Simulation summary

r²SCAN run on La2CF [R3m] finished: La 5d orbital occupancy per atom = 1.9, La 5d-band center vs. E_F (occupied states) = -2.33 eV, La 4f orbital occupancy per atom = 0.2, La 4f-band center vs. E_F (occupied states) = -2.35 eV, C 2p orbital occupancy per atom = 3.0, C 2p-band center vs. E_F (occupied states) = -1.81 eV
r2SCAN+U run on ZnCoFe4O8 [R3m] finished: volume = 10.7 Å^3/atom